DFT results

DFT-r2SCAN gives Ni2Au2Zn3 (space group C2/m) an electronic DOS at the Fermi energy of 0.45 per eV per atom.
DFT-r2SCAN gives MnNi12Sb3 (space group P4/mmm) an electronic DOS at the Fermi energy of 0.60 per eV per atom.
DFT-r2SCAN predicts that TaMo3 (space group P4/nmm) has an electronic DOS at the Fermi energy of 0.36 per eV per atom.
r2SCAN+U gives AgPuO4 (space group C2/m) an electronic DOS at the Fermi energy of 0.16 per eV per atom.
DFT-r2SCAN predicts that Y8As4P3S (space group R-3m) has an electronic DOS at the Fermi energy of 0.14 per eV per atom.
DFT-r2SCAN predicts that NiPtZn3Sn2 (space group P63/mmc) has an electronic DOS at the Fermi energy of 0.26 per eV per atom.
r2SCAN+U predicts that AgCuPdF6 (space group P42nm) has an electronic DOS at the Fermi energy of 0.21 per eV per atom.
DFT-r2SCAN gives Pr3Pd6Sb5 (space group Pmmn) an electronic DOS at the Fermi energy of 0.43 per eV per atom.
DFT-r2SCAN predicts that Zr2(PO4)3 (space group R-3c) has an electronic DOS at the Fermi energy of 0.48 per eV per atom.
DFT-r2SCAN predicts that BaCaPd (space group P21/m) has an electronic DOS at the Fermi energy of 0.44 per eV per atom.
DFT-r2SCAN gives NbAu2 (space group P6/mmm) an electronic DOS at the Fermi energy of 0.27 per eV per atom.
r2SCAN+rVV10 predicts that BaSrAu2Bi2 (space group P-3m1) has an electronic DOS at the Fermi energy of 0.037 per eV per atom.
DFT-r2SCAN gives Y3CoGa5 (space group P-62m) an electronic DOS at the Fermi energy of 0.33 per eV per atom.
DFT-r2SCAN predicts that ordered Mg0.6Zn0.4 (space group Immm) has an electronic DOS at the Fermi energy of 0.27 per eV per atom.
DFT-r2SCAN gives La2MgAu4Zn3 (space group P-4m2) an electronic DOS at the Fermi energy of 0.65 per eV per atom.
DFT-r2SCAN gives TaNb3W2Mo6 (space group Immm) an electronic DOS at the Fermi energy of 0.45 per eV per atom.
DFT-r2SCAN gives V8Mo4Cr (space group C2/m) an electronic DOS at the Fermi energy of 1.03 per eV per atom.
DFT-r2SCAN predicts that La2Rh3AgSb4 (space group P-4m2) has an electronic DOS at the Fermi energy of 0.42 per eV per atom.
DFT-r2SCAN gives LaPd7Zn5 (space group Imm2) an electronic DOS at the Fermi energy of 0.31 per eV per atom.
DFT-r2SCAN gives Na3TlF7 (space group Cm) an electronic DOS at the Fermi energy of 0.067 per eV per atom.
DFT-r2SCAN predicts that HfTi2Sn (space group Cmcm) has an electronic DOS at the Fermi energy of 0.36 per eV per atom.
DFT-r2SCAN predicts that Ba2LaB18 (space group P4/mmm) has an electronic DOS at the Fermi energy of 0.059 per eV per atom.
DFT-r2SCAN predicts that TbCuSi (space group P63/mmc) has an electronic DOS at the Fermi energy of 0.39 per eV per atom.
DFT-r2SCAN gives orthorhombic Fe3B (space group Pnma) an electronic DOS at the Fermi energy of 0.43 per eV per atom.